Calculated properties

Within r2SCAN, Cs2Sr(TeO3)2 in R-3m is found to have a principal component of the electric field gradient at the cesium site of -2.75 ×10²¹ V/m², an asymmetry parameter of the electric field gradient at Cs of 0.00, an abs(C_Q) for Cs of 0.228 MHz, a highest NQR transition frequency for Cs of 0.049 MHz, a principal component of the electric field gradient at the strontium site of -3.50 ×10²¹ V/m² and an asymmetry parameter of the electric field gradient at Sr of 0.00.
Within HSE06, La4CoO8 in Cmmm is found to have a calculated lowest direct bandgap of 2.51 eV.
Ba4ZnBi4 in P42/nmc was studied in r²SCAN+rVV10, where its enthalpy of formation equals -0.92 eV atom⁻¹.
Mg5MnO6 in C2/m was studied in HSE06, where its calculated E_g equals 4.26 eV.
Hf2Al6Si in C2/m was studied in r2SCAN, where its average atomic basin volume of hafnium from Bader analysis equals 16.0 Å3, its average atomic basin volume of aluminum from Bader analysis equals 16.5 Å3 and its average atomic basin volume of silicon from Bader analysis equals 20.8 Å3.
Within r2SCAN, GdC6N9 in Cmcm is found to have a depth of the other spin channel's band edge below the valence band maximum of 0.01 eV and an energy of the other spin channel's band edge above the conduction band minimum of 0.20 eV.
Cu13CrGe3S16 in P-43n was studied in r2SCAN, where its bulk modulus equals 84 GPa.
Ba3AcMn2O8 in Amm2 was studied in HSE06, where its calculated single-spin-channel band gap equals 4.12 eV.
Within r2SCAN, BaIr4As12 in Im-3 is found to have a number of 4p electrons per arsenic atom in filled states of 3.4 and an As 4p-band center vs. E_F (occupied states) of -4.95 eV.
Within r2SCAN, Cu4AuZn4 in I4/mmm is found to have a bulk modulus of 136 GPa.
Within r²SCAN+rVV10, K2LiScCl6 in P21/c is found to have a valence-band separation E_v1 − E_v2 of 0.00 eV.
Mg3PdCu in Cmcm was studied in r2SCAN, where its bulk modulus equals 68 GPa.